DFT results

c-Si, Se-vacancy complex, charge -1, spin 1/2, about Cs symmetry, nucleus: Se with 3 Si at 2.43 Å, part of the defect, 3.61 Å from the atom with the most spin
functional: PBEsol on HSE06 geometries
remark: not a gapped ground state in this method; sensitive to the k-mesh
integrated spin magnetization in the atom's Voronoi volume: 0.013 electrons